Calculated properties

Within MACE-MPA-0 (machine-learned potential), breathing pyrochlore CuInCr₄S₈ is found to have a formation enthalpy of -0.66 eV per atom. Within r²SCAN, tetragonal strontium hafnium niobium oxide (Sr₂HfNbO₆) in P4/mmm (remark: doubtful: it includes the strain energy of another functional's geometry) is found to have a formation enthalpy of -3.35 eV per atom. Within optB88-vdW, monoclinic W₄S₅Se₃ in Pm is found to have a formation enthalpy of -0.84 eV per atom. Within PBE, cubic In₄SbAs₃ in P4̄3m is found to have a formation enthalpy of -0.19 eV per atom. MgGa2S2Se2 in C2 was studied in PBEsol, where its formation enthalpy equals -0.84 eV per atom. rhombohedral intermetallic Co₃Pt₃Cu₂ in R3m was studied in PBE, where its formation enthalpy equals 0.01 eV per atom. tetragonal titanium vanadium silicide (TiV₄Si₃) in I4/mcm was studied in rVV10 (remark: doubtful: it includes the strain energy of another functional's geometry), where its formation enthalpy equals -0.48 eV per atom. tetragonal NaLi₂CuHfSe₄ in P4̄2m was studied in PET-OMat-S (machine-learned potential), where its formation enthalpy equals -1.07 eV per atom. Within r²SCAN+rVV10, Si3C in Pmn21 (remark: doubtful: it includes the strain energy of another functional's geometry) is found to have a formation enthalpy of 0.13 eV per atom. Within r²SCAN, Sn2SeO3 in R-3m is found to have a formation enthalpy of -1.33 eV per atom. monoclinic CPb₂O₆ in C2 was studied in revPBE, where its formation enthalpy equals -0.62 eV per atom. rhombohedral silver lithium bismuth oxide (AgLi₆BiO₆) in R3̄m was studied in PBE, where its formation enthalpy equals -1.49 eV per atom. orthorhombic intermetallic LaCrAl₄ in Pmma was studied in PBE, where its formation enthalpy equals -0.26 eV per atom. trigonal W₂Sn₂SSe₇ in P3m1 was studied in PBE+D3(BJ), where its formation enthalpy equals -0.26 eV per atom. CaZnBiF in P4/nmm was studied in PET-MAD-S 1.6 (machine-learned potential), where its formation enthalpy equals -1.77 eV per atom. monoclinic TiSiO₄ in P2 was studied in LDA (remark: doubtful: it includes the strain energy of another functional's geometry), where its formation enthalpy equals -3.12 eV per atom. tetragonal LiAsO₂ in P4mm was studied in r²SCAN (remark: doubtful: it includes the strain energy of another functional's geometry), where its formation enthalpy equals -1.33 eV per atom. Nb3MoSi8 in P2/m was studied in optB86b-vdW (remark: doubtful: it includes the strain energy of another functional's geometry), where its formation enthalpy equals -0.45 eV per atom. Within PET-OMAD-S (machine-learned potential), rhombohedral In₂PAs in R3m is found to have a formation enthalpy of -0.19 eV per atom. monoclinic platinum tungsten selenide (PtWSe₄) in P2/m was studied in LDA (remark: doubtful: it includes the strain energy of another functional's geometry), where its formation enthalpy equals -0.20 eV per atom. Within PET-OMat-S (machine-learned potential), trigonal Ba₂SiVS₆ in P3̄m1 is found to have a formation enthalpy of -1.23 eV per atom. Within r²SCAN, B2 WMo (started as P4/mmm) is found to have a formation enthalpy of 0.00 eV per atom. trigonal TaSi₄C₅ in P3m1 was studied in PBEsol, where its formation enthalpy equals -0.10 eV per atom. Within r²SCAN, trigonal intermetallic PtAuSn₂ in P3̄m1 is found to have a formation enthalpy of -0.36 eV per atom.